Computed values

Al3CuS3Te2 [P-62m]; LDA; energy of formation: -0.43 eV/atom
Pb2ZrSnO6 [I4mm]; LDA; energy of formation: -2.23 eV/atom